First-principles data

Crystal & Case & Functional & Remark & Highest occupied level of the slab's upper half (relative to vacuum) [eV] & Lowest unoccupied level of the slab's upper half (relative to vacuum) [eV] \\
\hline
(0001) surface of AlN, three quarters of its topmost aluminum atoms capped by OH and the remainder by H$_{2}$O, following adsorption of 1.0 HCl per square nanometer & surface area of 1.00 nm² per cell & HSE06//r2SCAN+rVV10 & a rebuilt layer, which a real surface needn't reach; the polar slab has an unscreened field; the starting surface has a lower form & -8.14 & -2.34 \\
initially bare Cu2O(111), after adsorbing 14.5 HCl per nm² & 1.24 nm² cell & r2SCAN+rVV10 & a rebuilt layer, which a real surface needn't reach & -5.59 & -4.34 \\
(1$\bar{1}$02)-oriented α-phase Al$_{2}$O$_{3}$ (initially adsorbate-free) with 2 Cl substituted per O removed, at 4.1 O removed per nm² & surface area of 1.22 nm² per cell & HSE06//r2SCAN+rVV10 & a rebuilt layer, which a real surface needn't reach & -8.85 & -2.52 \\
initially bare α-MoO3(010), after replacing 7.0 O per nm² by S & surface area of 1.29 nm² per cell & HSE06//r2SCAN+rVV10 & the slab may be too thin & -7.59 & -4.89 \\
C(100)-(2×1):H diamond, one H per dimer atom, loaded with 1.0 adsorbed HF per nm² & surface area of 1.01 nm² per cell & HSE06//r2SCAN+rVV10 & a rebuilt layer, which a real surface needn't reach; r2SCAN+rVV10 missed its lab check on level shifts & -5.15 & -0.56 \\
restructured bare (001) surface of monoclinic ZrO$_{2}$ following uptake of 11.2 HF per nm² & surface area of 1.07 nm² per cell & r2SCAN+rVV10 & a rebuilt layer, which a real surface needn't reach & -7.32 & -2.81 \\
pristine GaN(10$\bar{1}$0) after adsorption of 4.1 HBr/nm² & surface area of 0.99 nm² per cell & HSE06//r2SCAN+rVV10 & - & -7.65 & -3.66 \\
fluorinated rutile GeO2(110), with 5.6 terminal F and 5.6 bridging F per nm², after adsorbing 3.7 HF per nm² & 1.07 nm² cell & r2SCAN+rVV10 & a rebuilt layer, which a real surface needn't reach; sensitive to the slab's thickness & -9.40 & -6.56 \\
H-passivated 4H-SiC(000$\bar{1}$), one H on each outermost C, after 6.1 H per nm² have been taken up & surface area of 0.98 nm² per cell & HSE06//r2SCAN+rVV10 & a rebuilt layer, which a real surface needn't reach; on the hexagonally stacked one of this polytype's two terraces; r2SCAN+rVV10 missed its lab check on level shifts & -4.89 & -1.39 \\
Ge(110)–H (one H per surface Ge) after uptake of 26.5 O per nm² & surface area of 1.36 nm² per cell & r2SCAN+rVV10 & a rebuilt layer, which a real surface needn't reach; this method missed its lab check on level shifts & -6.39 & -4.75 \\
initially clean anatase TiO$_{2}$(001) after substitution of 7.0 O atoms per nm², each by 2 F & surface area of 1.28 nm² per cell & r2SCAN+rVV10 & the starting surface has a lower form & -9.41 & -6.61 \\